r²SCAN gives YV4O8 (space group P21/c, #14) a largest atomic magnetic moment of 1.41 Bohr magnetons, a volume magnetization μ0M of 0.58 T, a magnitude of the spin polarisation P at the Fermi energy of 100 % and an energy of the lowest non-ferromagnetic order relative to the ferromagnetic state of 17 meV per magnetic atom.